Simulation summary

formula & case & method & remark & bond dissociation energy at 0 K [eV] \\
\hline
removal of one iodine atom from an isolated SiBrI$_{2}$ molecule to leave SiBrI & - & PBE0-D3(BJ)//ωB97X-D3(BJ) & not checked against measurements & 1.72 \\
gas-phase dissociation GaMe(OSiMe3) → GaMe + OSiMe3 & - & PBE0-D3(BJ)//ωB97X-D3(BJ) & not checked against measurements & 3.04 \\
gas-phase fragmentation of B$_{2}$Cl$_{4}$ into two identical BCl$_{2}$ units & parent molecule: diboron tetrachloride & CCSD(T)//ωB97X-D3(BJ) & not checked against measurements & 4.31 \\
gas-phase dissociation Si(NMe2)3(OMe) → Si(NMe2)2(OMe) + NMe2 & - & PBE0-D3(BJ)//ωB97X-D3(BJ) & not checked against measurements & 4.05 \\
gas-phase dissociation SnHMe2 → SnHMe + CH3 & - & ωB97M-V//ωB97X-D3(BJ) & not checked against measurements & 1.72 \\
gas-phase dissociation As(vinyl) → As + C2H3 & - & ωB97M-V//ωB97X-D3(BJ) & not checked against measurements & 2.88 \\
gas-phase dissociation In(acac) → In + acac & acac: acetylacetonato & PBE0-D3(BJ)//ωB97X-D3(BJ) & not checked against measurements & 3.78 \\
gas-phase dissociation Hf(NMe2)(OH)2 → Hf(NMe2)(OH) + OH & - & PBE0-D3(BJ)//ωB97X-D3(BJ) & not checked against measurements & 5.49 \\
gas-phase dissociation TiCl3(SMe) → TiCl2(SMe) + Cl & - & ωB97M-V//ωB97X-D3(BJ) & not checked against measurements; unsure, as CCSD(T) disagrees & 3.82 \\
gas-phase dissociation iPr-amd → (CH3)2CHNC(CH3)N + iPr & parent molecule: the neutral radical of the N,N'-diisopropylacetamidinato ligand & r2SCAN-D4//ωB97X-D3(BJ) & not checked against measurements & 2.83 \\
the gas-phase dissociation AlMe3(C2H4) → AlMe2(C2H4) + CH3 & - & r2SCAN-D4//ωB97X-D3(BJ) & not checked against measurements & 2.32 \\
the gas-phase dissociation PHBr → PBr + H & - & r2SCAN-D4//ωB97X-D3(BJ) & not checked against measurements & 2.99 \\